Simulation summary

| Crystal | Symmetry | Method | Result |
|---|---|---|---|
| orthorhombic NaPbMnO4 | Imma | r2SCAN+U | V_zz(Mn) 2.90 ×10²¹ V/m²; asymmetry parameter of the electric field gradient at Mn 0.78; Mn quadrupolar coupling magnitude 23.2 MHz; highest NQR transition frequency for Mn 6.36 MHz |
| tetragonal Ra2ZnF6 | I4/mmm | r2SCAN meta-GGA | V_zz(Ra) 0.72 ×10²¹ V/m²; asymmetry parameter of the electric field gradient at Ra 0.00; V_zz(Zn) -6.81 ×10²¹ V/m²; asymmetry parameter of the electric field gradient at Zn 0.00; Zn quadrupolar coupling magnitude 20.1 MHz; highest NQR transition frequency for Zn 6.03 MHz |
| rhombohedral NiIr3Sb12 | R-3 | r2SCAN+rVV10 | V_zz(Ni) -1.34 ×10²¹ V/m²; asymmetry parameter of the electric field gradient at Ni 0.00; Ni quadrupolar coupling magnitude 5.24 MHz; highest NQR transition frequency for Ni 2.62 MHz |
| Rh2VSi | Cmcm | r2SCAN meta-GGA | V_zz(Rh) -2.14 ×10²¹ V/m²; asymmetry parameter of the electric field gradient at Rh 1; V_zz(V) 1.38 ×10²¹ V/m²; asymmetry parameter of the electric field gradient at V 0.40; V quadrupolar coupling magnitude 1.74 MHz; highest NQR transition frequency for V 0.367 MHz |
| tetragonal Sn5SbTe4 | I4/mmm | r2SCAN+rVV10 | V_zz(Sb) -10.2 ×10²¹ V/m²; asymmetry parameter of the electric field gradient at Sb 0.00; Sb quadrupolar coupling magnitude 134 MHz; highest NQR transition frequency for Sb 40.2 MHz |
| monoclinic Sr2Cu2PuS5 | C2/m | r2SCAN meta-GGA | V_zz(Sr) 4.11 ×10²¹ V/m²; asymmetry parameter of the electric field gradient at Sr 0.06; Sr quadrupolar coupling magnitude 30.3 MHz; highest NQR transition frequency for Sr 5.05 MHz; V_zz(Cu) 2.87 ×10²¹ V/m²; asymmetry parameter of the electric field gradient at Cu 0.45 |
| tetragonal La2PdPt3As4 | P-4m2 | r2SCAN meta-GGA | V_zz(La) -1.96 ×10²¹ V/m²; asymmetry parameter of the electric field gradient at La 0.64; La quadrupolar coupling magnitude 9.77 MHz; highest NQR transition frequency for La 2.00 MHz |
| tetragonal CeCdPa2O8 | I-4m2 | r2SCAN meta-GGA | V_zz(Ce) 3.64 ×10²¹ V/m²; asymmetry parameter of the electric field gradient at Ce 0.00; V_zz(Cd) 0.44 ×10²¹ V/m²; asymmetry parameter of the electric field gradient at Cd 0.00; V_zz(O) 0.24 ×10²¹ V/m²; asymmetry parameter of the electric field gradient at O 0.33 |
| monoclinic Li5NbO5 | C2/c | r2SCAN meta-GGA | V_zz(Nb) 10.0 ×10²¹ V/m²; asymmetry parameter of the electric field gradient at Nb 0.18; Nb quadrupolar coupling magnitude 77.6 MHz; highest NQR transition frequency for Nb 12.9 MHz |
| trigonal Cs3AcAs2O6 | P-3m1 | r2SCAN meta-GGA | V_zz(O) 9.23 ×10²¹ V/m²; asymmetry parameter of the electric field gradient at O 0.01; O quadrupolar coupling magnitude 5.71 MHz; highest NQR transition frequency for O 1.71 MHz |
| cubic NiIr2S4 | Fd-3m | r2SCAN meta-GGA | V_zz(Ni) -1.86 ×10²¹ V/m²; asymmetry parameter of the electric field gradient at Ni 0.00; Ni quadrupolar coupling magnitude 7.30 MHz; highest NQR transition frequency for Ni 3.65 MHz; V_zz(S) -1.33 ×10²¹ V/m²; asymmetry parameter of the electric field gradient at S 0.00 |
| monoclinic MnFe2 | C2/m | r2SCAN meta-GGA | V_zz(Mn) 1.79 ×10²¹ V/m²; asymmetry parameter of the electric field gradient at Mn 0.47; Mn quadrupolar coupling magnitude 14.3 MHz; highest NQR transition frequency for Mn 4.11 MHz |
| monoclinic PdRh2Se4 | C2/m | r2SCAN meta-GGA | V_zz(Rh) 1.86 ×10²¹ V/m²; asymmetry parameter of the electric field gradient at Rh 0.61 |
| tetragonal RuRh4Ga5 | P4/mmm | r2SCAN meta-GGA | V_zz(Ru) 4.01 ×10²¹ V/m²; asymmetry parameter of the electric field gradient at Ru 0.00; Ru quadrupolar coupling magnitude 44.6 MHz; highest NQR transition frequency for Ru 13.4 MHz |
| rhombohedral Cs3VBr6 | R-3c | r2SCAN+U+rVV10 | V_zz(Cs) -5.48 ×10²¹ V/m²; asymmetry parameter of the electric field gradient at Cs 0.46; Cs quadrupolar coupling magnitude 0.455 MHz; highest NQR transition frequency for Cs 0.095 MHz; V_zz(V) 7.11 ×10²¹ V/m²; asymmetry parameter of the electric field gradient at V 0.00 |
| AgZn2 | Fd-3m | r2SCAN meta-GGA | V_zz(Ag) 0.00 ×10²¹ V/m²; V_zz(Zn) -3.89 ×10²¹ V/m²; asymmetry parameter of the electric field gradient at Zn 0.00; Zn quadrupolar coupling magnitude 11.5 MHz; highest NQR transition frequency for Zn 3.44 MHz |
| BaPbAl4O8 | Imm2 | r2SCAN meta-GGA | V_zz(Al) -0.71 ×10²¹ V/m²; asymmetry parameter of the electric field gradient at Al 0.99; Al quadrupolar coupling magnitude 2.52 MHz; highest NQR transition frequency for Al 0.668 MHz |
| rhombohedral Ta2RhC | R-3m | r2SCAN meta-GGA | V_zz(Ta) 2.22 ×10²¹ V/m²; asymmetry parameter of the electric field gradient at Ta 0.00; Ta quadrupolar coupling magnitude 170 MHz; highest NQR transition frequency for Ta 36.4 MHz; V_zz(Rh) -0.93 ×10²¹ V/m²; asymmetry parameter of the electric field gradient at Rh 0.00 |
| Ti2NiIrCu2Ga2 | P-4m2 | r2SCAN meta-GGA | V_zz(Ti) -1.58 ×10²¹ V/m²; asymmetry parameter of the electric field gradient at Ti 0.97; Ti quadrupolar coupling magnitude 9.45 MHz; highest NQR transition frequency for Ti 1.82 MHz; V_zz(Ni) -0.15 ×10²¹ V/m²; asymmetry parameter of the electric field gradient at Ni 0.00 |
| tetragonal Fe2Pt9Zn | P4/mmm | r2SCAN meta-GGA | V_zz(Fe) -1.06 ×10²¹ V/m²; asymmetry parameter of the electric field gradient at Fe 0.12; V_zz(Zn) 0.49 ×10²¹ V/m²; asymmetry parameter of the electric field gradient at Zn 0.13; Zn quadrupolar coupling magnitude 1.45 MHz; highest NQR transition frequency for Zn 0.432 MHz |
| rhombohedral Ba2AgZn | R3m | r2SCAN+rVV10 | V_zz(Ag) 9.94 ×10²¹ V/m²; asymmetry parameter of the electric field gradient at Ag 0.00; V_zz(Zn) 5.11 ×10²¹ V/m²; asymmetry parameter of the electric field gradient at Zn 0.00; Zn quadrupolar coupling magnitude 15.1 MHz; highest NQR transition frequency for Zn 4.52 MHz |
| tetragonal Zr4TiIn5 | P4/mmm | r2SCAN meta-GGA | V_zz(Ti) -0.09 ×10²¹ V/m²; asymmetry parameter of the electric field gradient at Ti 0.00; Ti quadrupolar coupling magnitude 0.566 MHz; highest NQR transition frequency for Ti 0.121 MHz |
| tetragonal ScMnFeSi2 | I-4m2 | r2SCAN meta-GGA | V_zz(Sc) -0.63 ×10²¹ V/m²; asymmetry parameter of the electric field gradient at Sc 0.00; Sc quadrupolar coupling magnitude 3.33 MHz; highest NQR transition frequency for Sc 0.714 MHz; V_zz(Mn) 1.81 ×10²¹ V/m²; asymmetry parameter of the electric field gradient at Mn 0.00 |
| tetragonal TiVIr2 | P4/mmm | r2SCAN meta-GGA | V_zz(Ti) -0.66 ×10²¹ V/m²; asymmetry parameter of the electric field gradient at Ti 0.17; Ti quadrupolar coupling magnitude 3.91 MHz; highest NQR transition frequency for Ti 0.836 MHz; V_zz(V) 2.05 ×10²¹ V/m²; asymmetry parameter of the electric field gradient at V 0.41 |
| monoclinic C14H13N3O | P21 | r2SCAN+rVV10 | V_zz(O) 17.3 ×10²¹ V/m²; asymmetry parameter of the electric field gradient at O 0.67; O quadrupolar coupling magnitude 10.7 MHz; highest NQR transition frequency for O 2.99 MHz |
| orthorhombic AgNbO3 (silver niobium oxide) | Pbcm | r2SCAN meta-GGA | V_zz(Nb) 3.56 ×10²¹ V/m²; asymmetry parameter of the electric field gradient at Nb 0.93; Nb quadrupolar coupling magnitude 27.6 MHz; highest NQR transition frequency for Nb 4.25 MHz |
| rhombohedral SrFeF6 | R-3m | r2SCAN+U | V_zz(Sr) 0.60 ×10²¹ V/m²; asymmetry parameter of the electric field gradient at Sr 0.00; Sr quadrupolar coupling magnitude 4.44 MHz; highest NQR transition frequency for Sr 0.739 MHz; V_zz(Fe) -1.50 ×10²¹ V/m²; asymmetry parameter of the electric field gradient at Fe 0.00 |
| monoclinic Sr2Pd6As | C2/m | r2SCAN meta-GGA | V_zz(Sr) 1.25 ×10²¹ V/m²; asymmetry parameter of the electric field gradient at Sr 0.23; Sr quadrupolar coupling magnitude 9.23 MHz; highest NQR transition frequency for Sr 1.53 MHz; V_zz(As) -5.24 ×10²¹ V/m²; asymmetry parameter of the electric field gradient at As 0.65 |
| hexagonal SrZnIn | P63/mmc | r2SCAN meta-GGA | V_zz(Sr) 0.47 ×10²¹ V/m²; asymmetry parameter of the electric field gradient at Sr 0.00; Sr quadrupolar coupling magnitude 3.46 MHz; highest NQR transition frequency for Sr 0.576 MHz; V_zz(Zn) 7.86 ×10²¹ V/m²; asymmetry parameter of the electric field gradient at Zn 0.00 |
| tetragonal La4YSn3 | I4/mcm | r2SCAN meta-GGA | V_zz(La) -10.2 ×10²¹ V/m²; asymmetry parameter of the electric field gradient at La 0.58; La quadrupolar coupling magnitude 50.8 MHz; highest NQR transition frequency for La 10.5 MHz; V_zz(Y) 3.28 ×10²¹ V/m²; asymmetry parameter of the electric field gradient at Y 0.00 |
| tetragonal La9Ga4 | I4/m | r2SCAN meta-GGA | V_zz(Ga) 1.55 ×10²¹ V/m²; asymmetry parameter of the electric field gradient at Ga 0.62; Ga quadrupolar coupling magnitude 6.41 MHz; highest NQR transition frequency for Ga 3.40 MHz |
| orthorhombic Sc7Zr2 | Cmcm | r2SCAN meta-GGA | V_zz(Zr) 4.55 ×10²¹ V/m²; asymmetry parameter of the electric field gradient at Zr 0.13; Zr quadrupolar coupling magnitude 19.4 MHz; highest NQR transition frequency for Zr 5.79 MHz |